First-principles data

When a neutral missing Rh atom (site 1 of 2) in MgWRh6 [P4/mmm, #123] (32-atom cell, from the pure elements) is calculated with HSE06 (remark: doubtful: it includes the strain energy of another functional's geometry), the defect formation energy is 2.87 eV.
We ran r²SCAN on Ga2Al2AsSb3 [Cm, #8] and found that its volume is 27.5 Å³ per atom.
We ran r²SCAN on SbAs3Se8 [Cm, #8] (remark: doubtful: it includes the strain energy of another functional's geometry) and found that its mixing energy relative to AsSe2 and SbSe2 in the C2/m structure is 6.520 meV atom⁻¹.
When a neutral P-on-Bi antisite in Sc2PBi [R3m] (28-atom cell, from the pure elements) is calculated with N12 (remark: doubtful: it includes the strain energy of another functional's geometry), the defect formation energy is 0.31 eV.
When a two-dimensional structure of Ni5SiSe2 [I4/mmm, #139] (2 layers) is calculated with v2-sregTM, the average DOS within approximately ±0.2 eV of the Fermi level is 0.565 states/eV per atom.
We ran HISS on As substituting for O (site 3 of 4) in Bi2GeO5 [Cm, #8] (1 in 20) and found that its calculated E_gap (HOMO-LUMO) is 1.314 eV, its total magnetic moment per cell is 1 μ_B and its highest spin moment of any atom is 0.386 μ_B.
When Ti2Ir2Co2ZnAl [P-4m2, #115] is calculated with r²SCAN, the average DOS within approximately ±0.4 eV of the Fermi level is 0.330 states/eV per atom, the spin polarization P close to the Fermi level is 56.59 % and the highest spin moment of any atom is 1.085 μ_B.
We ran HSE06 on Ru substituting for Fe in Ni3Fe [P63/mmc, #194] (1 in 6) (remark: doubtful: it includes the strain energy of another functional's geometry) and found that its energy of substitution is 0.61 eV.